First-principles data

| Compound | Symmetry | Method | Result |
|---|---|---|---|
| monoclinic Zr₂O₃S | P2₁ | r²SCAN | shear modulus 43 GPa; Young's modulus 115 GPa |
| YI3 | R-3 | r2SCAN+rVV10 | net magnetic moment 0.00 μB per atom |